Simulation summary

Q: What does DFT-HSE06 give for a lithium substitutional on gallium (site 1 of 3) in Zr3Ga5 (Cmcm, #63) (1 out of 20)?
A: The density of states N(E) averaged over approximately EF ± 0.4 eV is 0.322 states/eV per atom.

Task: estimate the DFT-HSE06 result for HfV2Ag2 (Cmcm, #63).
Answer: formation energy 0.12 eV atom⁻¹

Task: estimate the MACE-MPA-0+D3(BJ) (machine-learned potential) result for Zr substituting for Zn in chalcopyrite ZnSnP2 (I-42d) (1 in 10).
Answer: ΔE_sub -0.16 eV

Task: estimate the optB88-vdW result for a neutral platinum vacancy defect in Zr3Pt4Sb4 (I-42m, #121) (supercell size: 33 atoms).
Answer: theoretical width of the largest electronic gap close to EF 0.660 eV and theoretical energy of the lowest unoccupied state relative to the highest occupied state 0.660 eV

Task: estimate the DFT-PBEsol result for the (10-10) surface of LaAg2Zn (R-3m) (7.9 Å film).
Answer: surface formation energy 0.93 J/m2

Q: What does vdW-DF3-opt1 give for a bismuth substitutional on tin (site 4 of 6) in ordered Sn0.5Ge0.25Si0.25 (Pm, #6) (1 out of 12)?
A: The density of states N(E) averaged over approximately EF ± 0.4 eV is 0.170 states/eV per atom.

Task: estimate the DFT-r2SCAN result for a neutral titanium vacancy defect (next to 8 Si, 2 Ti and 2 V) in ordered Zr0.5Ti1.5VSi3 (Pm, #6) (supercell size: 24 atoms).
Answer: density of states N(E) averaged over approximately EF ± 0.4 eV 0.621 states/eV per atom

Q: What does DFT-r2SCAN give for BaMn2PAs (I4mm, #107)?
A: The unit-cell parameter a is 3.836 angstrom and the c is 13.46 angstrom.